DFT results

With HSE06@PBE, we obtain for orthorhombic Br3 Cs2 Ge2 I3 (Pmmm) (P = 1.5 GPa) a theoretical band gap of 0.8 eV.
With SevenNet-0 (machine-learned potential), we obtain for hexagonal Fe4 Mn1 V1 (P63mc) a lowest optical phonon frequency at Γ (imaginary shown as negative) of 66.73 cm⁻¹.
Calculations on a 2D sheet of Mo1 S2 Se1 Te1 W1 (+1.6% uniaxial strain along the shortest lattice vector) with rSCAN (remark: doubtful) yield a VBM depth below vacuum of 6.1 eV.
Calculations on trigonal As2 Ba1 Sr1 Zn1 (P3m1) with PET-MAD-S 1.6 (machine-learned potential) yield a volume per atom of 29 Å^3/atom.